Calculated properties

According to r²SCAN, NaAgSe (P4/nmm) has a hole mass (harmonic mean over directions) of 0.272 m_e. At the r²SCAN level, WTaTe8 (P422, No. 89) (under uniaxial strain of -1% in the [001] direction) shows a density of states within about 0.2 eV of the Fermi level of 0.315 states/eV per atom.